GaAs, vanadium on the Ga site, charge -1, spin 3/2, about C3v symmetry, nucleus: As with 4 Ga at 2.44 to 2.45 Å, 6.08 Å from the atom with the most spin, mean of 3 alike by r2SCAN on HSE06 geometries (remark: the isotropic part lacks core polarization; in a test radical the isotropic part was over 25% off the all-electron value) -> isotropic ⁷⁵As hyperfine coupling a 14.1 MHz, axial ⁷⁵As hyperfine coupling b (A∥ = a + 2b) -0.26 MHz